Simulation summary

When Cu1 Nb1 [R-3m] is calculated with PBE, the N(E) within ~0.2 eV of E_F is 0.896 states/eV per atom and the average electron speed at the Fermi level is 5.222 10⁵ m/s.
When Bi1 Li1 O3 [P2_1/c] (on the lattice of LiNbO3) is calculated with PBEsol (remark: without LO-TO splitting), the top zone-centre optical mode is 747 cm^-1.
When Cd2 O8 S1 Se1 [Amm2] (-1.6% biaxial strain in the (001) plane) is calculated with HSE06@PBE, the computed band-gap energy is 3.92 eV.
We ran SevenNet-l3i5 (machine-learned potential) on Nb1 V1 W2 [Cm] and found that its G_Hill is 53.56 GPa, its Young's modulus E in the Hill approximation is 149.9 GPa, its maximum zone-centre vibrational frequency of the computational cell is 238.4 cm^-1, its total energy with respect to the P2/m configuration with 50% unlike-atom pairs is -12.37 meV/atom, its isotropic Poisson ratio (VRH) is 0.399 and its isotropic aggregate V_P is 4.899 km/s.
When Y5VCu5 [Cmcm] is calculated with PBE, the net spin moment is 0.00 Bohr magnetons per atom.
When HgInAlTe4 [I-4] (+2.4% uniaxial strain along [110]) is calculated with PBEsol, the strain energy per atom is 2.348 meV/atom and the uniaxial stress σ (positive in tension) is 0.990 GPa.
We ran PBEsol on HfC [Fm-3m] (on the lattice of TiC) and found that its N(E) within ~0.2 eV of E_F is 0.122 states/eV per atom, its G_Hill is 292.4 GPa, its Young's modulus E in the Hill approximation is 744.8 GPa, its elastic tensor component C11 is 1190 GPa, its elastic tensor component C12 is 227.0 GPa and its elastic tensor component C44 is 207.0 GPa. As measured, unstrained HfC (B1 NaCl, Fm-3m) has a shear modulus of 193 GPa. As measured, unstrained HfC (rock salt, Fm-3m) has a Young's modulus of 424 GPa.
We ran PBE on S-phase MgCuAl2 (+1.5% shear strain between [100] and [010]) and found that its average nearest-neighbor distance is 2.547 Å, its d_min(Al–first shell) is 2.513 Å and its d_max from Al to its first coordination shell is 3.149 Å.
We ran rev-vdW-DF2 on TiNiSi [F-43m] (on the lattice of VNiSi) and found that its net spin moment is 0.00 Bohr magnetons per atom.
When As5 Fe3 Ni1 Sb3 [Pm] is calculated with r2SCAN, the net spin moment is 0.19 Bohr magnetons per atom.
We ran r2SCAN on ordered Si0.5Ge0.5 [P3m1] (-1% biaxial strain in the (10-10) plane) and found that its volume per atom is 21.1 Å3/atom.
We ran PET-OMat-S (machine-learned potential) on Cd1 Cl6 Pt1 [R-3m] (remark: doubtful: it includes the strain energy of another functional's geometry) and found that its ΔH_f is -0.87 eV per atom.
When Cu1 F2 [Pbca] is calculated with LDA+U, the net spin moment is 0.00 Bohr magnetons per atom.
When Cr1 O9 W2 [P4/mmm] (on the lattice of W2MoO9) is calculated with PBEsol, the average nearest-neighbor distance is 1.887 Å and the mean Cr-site bond distance (CN = 6) is 1.877 Å.
We ran PBE on ordered Al0.5Ga0.5P [P4/mmm] and found that its N(E) within ~0.2 eV of E_F is 0.486 states/eV per atom and its average electron speed at the Fermi level is 5.905 10⁵ m/s.
When Al2 B3 N5 [Cm] (-4.5% biaxial strain in the (001) plane) is calculated with GW (G₀W₀@PBE), the computed band-gap energy is 3.65 eV.